Computed values

Calculations on CePbBa2O6 (R-3) with r2SCAN shifted to the HSE06 gap yield a n_o(589 nm) of 2.20 and a n_c(589 nm) of 2.17.
Calculations on CsGeON (Pca2_1) with r2SCAN shifted to the HSE06 gap yield a RI at 589 nm (along a) of 1.91, a RI at 589 nm (along b) of 1.90 and a n_c(589 nm) of 1.95.
Calculations on Cs4V2Se7 (C2/m) with r2SCAN+rVV10 shifted to the HSE06 gap yield a n (λ = 589 nm, E at 34° to c) of 1.69, a RI at 589 nm (along b) of 2.42 and a RI at 589 nm (vibration direction 15° from a) of 3.15.
With r2SCAN+rVV10 shifted to the HSE06 gap, we obtain for Sr2ZnAsP (P21/m) a n (λ = 589 nm, E at 5° to c) of 3.35, a RI at 589 nm (along b) of 3.96 and a principal refractive index at 589 nm (axis close to the bc-plane normal) of 4.43.